We ran r2SCAN+SOC on LaAgMg3In2 (P-4m2) and found that its volume is 25 Å³ per atom.

When CsLaMo2O8 (P-3m1) is calculated with MACE-MPA-0 (machine-learned potential), the volume is 24 Å³ per atom.